Simulation summary

Al4PAs3 in Amm2 by r²SCAN+rVV10 => calculated lowest direct bandgap 1.714 eV